DFT results

SnGa₆In [#38] / r2SCAN / energy of formation 0.1 eV/atom